rev-vdW-DF2 run on Ru(0001) with no preadsorbed species, band of the bend of CH bonded to two C and Ru (the 3rd highest in wavenumber of 7 such; 2 modes per cell) at the reacting site after the step RuCp2 → Ru(C5H5)* + C5H5*, simulation cell of 1.0 nm² (remark: such values missed their lab check in r2SCAN+rVV10; the product may have lower forms) finished: intensity-weighted band center in the harmonic approximation = 1223 cm-1
r2SCAN+rVV10 run on tin-doped Hf0.5Zr0.5O2, monoclinic P21/c polymorph, 6.25% cation-site doping, in-plane lattice fixed to the polar phase's (001) plane at -2% biaxial strain, most stable orientation of this phase, one Hf15Zr15Sn2O64 special quasirandom structure (remark: not checked against measurements) finished: relative energy with respect to the ferroelectric Pca2_1 film = -28.0 meV per formula unit
HSE06 run on hydrogen interstitial (H_i) in a-In-Si-Zn-O with In:Si:Zn = 3:1:2, realization no. 2 of the 145-atom cell (remark: a learned potential made the glass; not checked against measurements; the RPA puts such levels lower in energy) finished: depth of the (+1/-1) level below the conduction band edge with each charge state at its most stable site and only the hydride counted at -1 = -0.71 eV, trap depth below EC of the (+1/-1) level, with the energetically preferred site taken for each charge = -0.55 eV
ωB97M-V/C-PCM//B3LYP-D4 with no outer waters and a literature proton hydration energy run on aqueous half-reaction [Fe(C10H12N2O8)(H2O)]⁻ + e⁻ ⇌ [Fe(C10H12N2O8)]²⁻ + H2O, ligand, in any protonation state: ethylenediaminetetraacetate (remark: the same calculation in ωB97M-V/SMD missed its lab check) finished: standard reduction potential on the SHE scale = 0.19 V
RPBE on r2SCAN geometries run on HfB2 in P6/mmm, Ag on B's site (remark: not checked against measurements; may not be converged with the cell's size) finished: heat of solution of silver (references: bulk Ag and bulk B) = 5.86 eV
r2SCAN+rVV10//rev-vdW-DF2 run on decomposition of surface-bound Ir(CH2CHCH2)3 to surface-bound Ir(CH2CHCH2)2(CH2CCH2) and H on Ir(111) with 5.0 coadsorbed O atoms per nm², A = 1.61 nm² (remark: the same calculation in rev-vdW-DF2 missed its lab check on clean surfaces' barriers; any barrier to entering the layer is left out) finished: ETS relative to the gas-phase reactant = -1.35 eV
r2SCAN on HSE06 geometries run on monoclinic ZrO2 in P21/c, Pt on Zr's site, charge -3, spin 1/2, about C1 symmetry, nucleus: O with 3 Zr at 2.10 to 2.19 Å and 1 Pt at 2.33 Å, 2.33 Å from the atom with the most spin (remark: this charge is never the stable one; in a test radical the isotropic part was over 25% off the all-electron value) finished: ¹⁷O hyperfine coupling (Axx + Ayy + Azz)/3 = -90.2 MHz, anisotropic ¹⁷O hyperfine coupling constant b (A∥ = a + 2b) = -23.6 MHz
r2SCAN ΔSCF run on monoclinic HfO2 in P21/c, Ca on Hf's site next to S on O's site, charge 0, on the O site with 3 Hf at 2.04 to 2.14 Å, atom: Ca with 6 O at 2.15 to 2.38 Å and 1 S at 2.67 Å, part of the defect (remark: such values missed their lab check, which had only other elements) finished: Ca 2p BE shift referenced to the calcium-on-hafnium defect with charge -2 = 0.75 eV, initial-state Ca 2p binding-energy shift with respect to the Ca_Hf defect with charge -2 = 0.86 eV, final-state component of the Ca 2p CLS (vs. Ca_Hf with q = -2) = -0.11 eV